Calculations on Cu7Sb in I4/mmm with r2SCAN meta-GGA yield a magnetization M of 0.00 μB/atom.